Ni14Ca2B (P42/mnm, tetragonal) | DFT (r2SCAN) | bulk modulus 153 GPa
ordered ZrGe0.75Si1.25 (Amm2, orthorhombic) | DFT (r2SCAN) | weighted surface energy of the Wulff shape 1.45 J m⁻² | Wulff area ratio A_{hkl}/A_total for the dominant form 27 % | equilibrium crystal shape (ECS) flatness 1.04 | elongation ratio of the Wulff shape 1.09 | sphericity Ψ of the equilibrium particle shape 0.94 | energy of formation of a 5 nm nanocrystal -0.432 eV per atom